Simulation summary

Calculations on interstitial Ag in cubic La2O3 (Ia-3) with G0W0 from r2SCAN + r2SCAN relaxation energies (remark: a lower state may be missing; less sure for a partly filled d or f shell; r2SCAN misplaces the host's 4f levels; the carriers may be the host's own; the host's gap may be too narrow; not converged with the cell's size; not checked against measurements) yield a (2+/3+) charge transition level above the VBM of 0.58 eV, a (+/2+) charge transition level above the VBM of 0.61 eV and a (−/+) charge transition level above the VBM of 4.20 eV.
Calculations on a PKA on the N sublattice of GaN (P6$_3$mc, #186) (wurtzite structure, bonded to 4 Ga, 192-atom cell at 0 K, kicked about 3° off [000-1], 3° from pointing at a bonded neighbour, on a line that passes 0.1 Å from the Ga atom 1.9 Å ahead, one trajectory after a recoil of 74 eV) with r2SCAN molecular dynamics (remark: the pseudopotentials are a few % off in the closest collision) yield a kinetic energy of the primary knock-on atom at 2.47 fs of 55.94 eV, a kinetic energy of the primary knock-on atom at 3.59 fs of 20.01 eV, a kinetic energy of the primary knock-on atom at 5.45 fs of 13.80 eV, a kinetic energy of the primary knock-on atom at 8.07 fs of 35.54 eV, a kinetic energy of the primary knock-on atom at 11.61 fs of 32.50 eV and a kinetic energy of the primary knock-on atom at 17.51 fs of 29.56 eV.
With r2SCAN, we obtain for an O atom (bonded to 1 Ga and 3 Zn; 3.72 Å from the defect) at an O vacancy (charge +2; the missing O was bonded to 3 Zn; nearest metals Zn at 1.8 Å, Zn at 1.9 Å, Ga at 3.0 Å, Ga at 3.1 Å and Ga at 3.2 Å) in a-Ga-Zn-O (cation ratio Ga:Zn = 1:2) (remark: such values missed their lab check; a learned potential made the glass; includes a lasting rearrangement of the glass) a ¹⁷O NMR quadrupolar coupling parameter C_Q of -2.81 MHz and a quadrupolar asymmetry parameter η$_Q$ of 0.71.
With HSE06, we obtain for an Al–Al defect pair (Al$_{Zr}$–Al$_{Zr}$) in monoclinic ZrO$_2$ (charge -1, spin 1/2, about C1 symmetry, nucleus: Al with 4 O at 1.84 to 1.88 Å, part of the defect, 2.65 Å from the atom with the most spin) (remark: this charge is never the stable one) a ²⁷Al quadrupolar coupling constant of 10.1 MHz, an electric field gradient asymmetry parameter of 0.22, a net spin within the atom's Voronoi cell of -0.007 electrons, a spin-up minus spin-down s occupation in the atom's PAW sphere of -0.001 electrons, a p-projected spin magnetization within the atom's PAW sphere of -0.003 electrons and a d-orbital spin population in the atom's PAW sphere of -0.001 electrons.
Calculations on the reaction MoCl$_5$* + Al* → MoCl$_4$* + AlCl* on Mo(321) precovered with 5.4 Al per nm² (1.11 nm² cell) with harmonic transition-state theory on RPBE//rev-vdW-DF2 (remark: it may split as it lands; may be too fast, as any rise to the separated fragments isn't counted) yield a log10 of the site-normalized forward rate constant in s⁻¹ at unit coverages, 200 °C of 13.0, a log10 of the site-normalized forward rate constant in s⁻¹ at unit coverages, 300 °C of 13.1 and a log10 of the site-normalized forward rate constant in s⁻¹ at unit coverages, 400 °C of 13.1.
With B3LYP-D4/C-PCM, we obtain for the second transition state in the aqueous cleavage of the In-O bond of In(OH)2(H2O)-OZn(OH)(H2O)2 (a cluster model of an oxide of In, Ga, Zn or Sn, such as IGZO or ITO) by oxalic acid (3 further explicit waters, etchant at 1 mol/L, a path on which the metal first binds the new group; at this point: In-O forms) an absolute value of the imaginary frequency of 80 cm⁻¹ and an angle between the forming bond and the leaving-group bond of 78 °.
Calculations on the gas-phase ligand exchange between V(N(CH$_3$)$_2$)4 and SiH$_4$ yielding V(N(CH$_3$)$_2$)3(SiH$_3$) and HN(CH$_3$)$_2$ with ωB97X-D3(BJ) yield a bond length r(V–N) (reactant 1, reacting bond) of 1.85 Å, a Mayer bond order of the reacting V-N bond in the first reactant of 0.95, a net charge on the V atom in reactant 1 by Hirshfeld partitioning of 0.43 e, a reacting H-Si bond distance in reactant 2 of 1.48 Å and a Mayer bond order (MBO) of the reactive H–Si bond in the second reactant of 0.96.
Calculations on the reaction O-H* + O-ZnEt* → (O)2Zn* + C2H6 (later ligand exchange; following O-H* + ZnEt2 → O-ZnEt* + C2H6; the grafted Zn is bonded to one O and two OH of the surface) on hydroxylated β-Ga2O3(010), with 5.8 terminal OH and 5.8 bridging OH per nm² (1.37 nm² cell) with rev-vdW-DF2//r2SCAN+rVV10 (remark: r2SCAN+rVV10 missed its lab check on barriers; a higher saddle may lie on the way) yield an E$_a$ of 1.29 eV and an activation energy of the reverse reaction starting from the adsorbed products of 1.59 eV.
Calculations on Ta$_2$N (P-3m1, #164) with r2SCAN (remark: not checked against measurements) yield a bulk ballistic conductance per unit area along [11-20] at room temperature of 0.703 ×10¹⁵ S/m².
With r2SCAN ΔSCF on r2SCAN+rVV10 geometries, we obtain for a C atom (in C5H7O2; bonded to H and 2 C) of reacted acetylacetone (enol) (split into C5H7O2 (on Zn) and H (on O)) on fluorinated wurtzite ZnO(10-10) (F coverage 11.9 nm⁻²) (coverage 0.75 per nm²) (remark: its lab check passed, but had no case like this; the surface is metastable, as it has a lower form; other products may be lower) a binding energy E$_b$ of the carbon 1s level with respect to the vacuum level of the surface without adsorbates (calibrated to one measured line) of 290.44 eV.
Calculations on the reaction As-Se + H2 → As-H + H-Se of one molecule with one As-Se bond in amorphous phase of As$_2$Se$_3$ (at one 2.44 Å bond picked for a low transition state, with the attacked As bonded to 3 Se, and the leaving Se to 2 As at an angle of 84° to the bond, at the transition state) with r2SCAN+rVV10 (remark: a learned potential made the glass; other bonds change too) yield a QTAIM charge of the attacked As center of 0.58 e, a QTAIM charge of the leaving Se atom of -0.44 e, a q$_{Bader}$(attacking H of the molecule) of -0.13 e and an AIM charge on the hydrogen atom being transferred of 0.09 e.
With r2SCAN on HSE06 geometries, we obtain for a H–P defect pair (H$_{i}$–P$_{Si}$) in hafnon (HfSiO$_4$) (charge -1, spin 1/2, about C1 symmetry, nucleus: P with 1 H at 1.40 Å and 4 O at 1.69 to 1.78 Å, part of the defect and with the most spin) (remark: this charge is never the stable one) a net spin within the atom's Voronoi cell of 0.437 electrons.
With HSE06, we obtain for a Si atom (bonded to 3 C at 1.80 to 1.81 Å; 2.4 Å from the defect's centre; 3.6 Å into the 4H-SiC from the interface at the Si face (0001) of 4H-SiC) at a C vacancy (charge +2; 1.3 Å into the 4H-SiC from the interface at the Si face (0001) of 4H-SiC) in a stack of SiO2 on the polar faces of 4H-SiC (remark: one small model of the interface; atoms move off their sites) a q_Si (IAO, ground state) of 1.17 e.
With r2SCAN ΔSCF, we obtain for a metal with a share of the trapped electrons at an O vacancy holding one H (charge -1; with two electrons trapped on metals) in a-InGaZnO (In:Ga:Zn = 1:1:2) (remark: not checked against measurements; a learned potential made the glass; without the cell's charged background, about 0.2 eV higher per unit of positive charge; most sites may ionize in a larger cell; some sites include a lasting rearrangement of the glass; most sites are probably less stable than at charge +1) an average Zn 2p chemical shift at 14 zinc sites from the mean zinc binding energy in the defect-free film of -0.02 eV, a Zn 2p CLS (min. of 14 Zn sites, site BE minus average Zn BE in the defect-free film) of -0.43 eV and a XPS binding-energy shift of Zn 2p from the zinc average in the defect-free film (highest value among 14 sites where the probed atom is Zn) of 0.64 eV.
Calculations on an In atom (with a share of the trapped electrons; neighbours O at 2.18, 2.19, 2.22, 2.31 and 2.49 Å; nearest metal Ga at 2.79 Å; 4.82 Å from the defect) at an O vacancy holding one H (charge -1; as H on metal; the missing O was bonded to 1 In and 2 Ga; nearest metals Ga at 1.7 Å, In at 2.0 Å, Ga at 3.0 Å, Ga at 3.5 Å and Ga at 3.5 Å) in a-In-Ga-O (cation ratio In:Ga = 1:1) with r2SCAN (remark: such values missed their lab check, which had only other elements; a learned potential made the glass; it may ionize in a larger cell; metals trap two of the electrons, and in HSE06 such forms are almost never as stable as charge +1; includes a lasting rearrangement of the glass) yield a ¹¹⁵In nuclear quadrupole coupling constant (C_Q) of -190 MHz and a quadrupolar asymmetry parameter η$_Q$ of 0.60.
With HSE06 on r2SCAN geometries, we obtain for a Zn atom (bonded to 4 O at 1.90 to 2.06 Å) in a-Ga-Zn-O (cation ratio Ga:Zn = 1:5) (defect-free, quenched sample 3) (remark: such values missed their lab check; a learned potential made the glass) an electric quadrupole interaction constant C_Q(⁶⁷Zn) of -19.5 MHz.